At the DFT-PBEsol level, a (111)-oriented slab of Fr₂PtI₆ (about 13 Å thick (on the ordered crystal's own axes), with Cs for the outermost Fr) shows an EA of 4.7 eV.
According to DFT-PBEsol, the (110) surface of RhGa4 (P-421c) (10.5 Å film) has a DOS near E_F (about ±0.2 eV) of 0.330 states/eV per atom.
According to DFT-HSE06, a (112̄0)-oriented surface of rhombohedral potassium lanthanum sulfide (R3̄m) (10.6 Å film) has a theoretical min. direct gap of 3.080 eV.
At the r2SCAN+D3(BJ) level, a neutral S monovacancy (V(S)) (site 1 of 7) in trigonal NbW₃S₇Te (P3m1) (36-atom cell, from the pure elements) shows a defect formation enthalpy ΔH_f of 3.9 eV.
At the DFT-PBEsol level, a (010)-oriented surface of monoclinic Si₃CSn₂ (Cm) (3.8 Å film) shows a theoretical bandgap energy of 0.7 eV.
According to r2SCAN+D3(BJ)-ATM, a (112̄0)-oriented surface of hexagonal KLuO₂ (P6₃/mmc) (6.7 Å film) has an ionization potential of 3.4 eV.
According to PET-OMat-S (machine-learned potential), hexagonal CaPtGe (P6̄2m) has an enthalpy of formation of -0.8 eV atom⁻¹.
At the DFT-HSE06 level, a (100)-oriented surface of monoclinic IrCo₇Ni₂ (C2/m) (6.2 Å film) shows a magnetization M of 1.6 μB per atom.
According to DFT-HSE06, the (010) surface of TlInF3 (C2/m) (8.7 Å film) has a theoretical bandgap energy of 3.2 eV.
According to r2SCAN-L, a neutral S monovacancy (V(S)) (next to 3 Mo) in trigonal ZrMoS₂Te₂ (P3m1) (24-atom cell, from the pure elements) (remark: doubtful: it includes the strain energy of another functional's geometry) has a defect formation enthalpy ΔH_f of 3.3 eV.
According to PET-MAD-S 1.6 (machine-learned potential), Ga-site Al (Al(Ga)) (12-fold site) in hexagonal YCu₄Ga₆ (P6̄m2) (1 in 18) has a ΔE_sub of -0.1 eV.
At the DFT-PBEsol level, orthorhombic Pd₁₀Au₂InBi₃ (Pmmm) (remark: doubtful) shows a DOS near E_F (about ±0.4 eV) of 0.571 states/eV per atom.
According to HSE06+D3(BJ), a nanosheet of monoclinic zirconium tritelluride (P2₁/m) (1 layer) (remark: doubtful: it includes the strain energy of another functional's geometry) has an enthalpy of formation of -0.7 eV atom⁻¹.
According to DFT-r2SCAN, a (001)-oriented surface of monoclinic La₅Pt₂ (C2/c) (7.2 Å film) has an average nearest-neighbour interatomic distance of 2.885 angstrom, a height difference between the highest and lowest nuclei in the film of 5.879 angstrom and a minimum interatomic distance of 2.846 angstrom.
At the HSEsol level, monoclinic Ni₃Pt₅Pd₆Al₂ (C2) (remark: doubtful: it includes the strain energy of another functional's geometry) shows an alloy formation enthalpy from the I4/mmm parent compounds Pt₄Pd₃Al and Ni₄Pd₃Al of -74.21 meV/atom.
According to r2SCAN+SOC, a (112̄0)-oriented surface of rhombohedral Cs₄BeP₂ (R3̄m) (14.9 Å film) has an ionization potential of 2.2 eV.
At the HSEsol level, a neutral H interstitial in Mg10LaPd2 (P-1) (26-atom cell) shows a DOS near E_F (about ±0.4 eV) of 0.404 states/eV per atom.
According to DFT-HSE06, hexagonal RuCo₂Ni (P6̄m2) (remark: doubtful: the cells may be in different spin or electronic states, so their differences needn't come from the stated change) has a DOS near E_F (about ±0.2 eV) of 0.489 states/eV per atom and a degree of spin polarisation around E_F of -48.89 %.
At the DFT-r2SCAN level, tetragonal Ta₂Ge (I4/mcm) shows a DOS near E_F (about ±0.4 eV) of 0.558 states/eV per atom.
According to DFT-r2SCAN, a neutral Au monovacancy (V(Au)) (6-fold site) in tetragonal Au₇AgGa₂Sb₂ (I4/mmm) (24-atom cell) has a DOS near E_F (about ±0.4 eV) of 0.403 states/eV per atom.
According to TM, a (001)-oriented slab of Sc₂ZrN₃ (about 10 Å thick ({110} on the underlying cubic axes), with Al for the outermost Sc) has a workfunction of 4.5 eV.
According to DFT-HSE06, a neutral native N interstitial (Nᵢ) in hexagonal Sc₃GeN₂ (P6₃/mmc) (36-atom cell, from the pure elements) (remark: doubtful: it includes the strain energy of another functional's geometry) has a defect formation enthalpy ΔH_f of 0.2 eV.
According to DFT (LDA), monoclinic Ca₃LaTi₄O₁₂ (Pm) has a DOS near E_F (about ±0.4 eV) of 0.204 states/eV per atom.
At the DFT-r2SCAN level, Mo-site Sb (Sb(Mo)) in hexagonal NbMoCN (P6̄m2) (1 in 8) shows a ΔE_sub of 5.3 eV.